Simulation summary

Calculations on the hydrogen-lanthanum pair (H_i–La_Hf) in ordered Hf0.5Zr0.5O2 (space group Pc) (polar orthorhombic phase, Hf and Zr in alternate (001) planes, charge -2, C1 symmetry, local vibrational mode: the highest of 3) with r²SCAN yield a change in harmonic wavenumber upon deuteration at the defect's H site of -419.6 cm^-1 and a H/D wavenumber ratio in the harmonic approximation on deuteration of the defect of 1.398.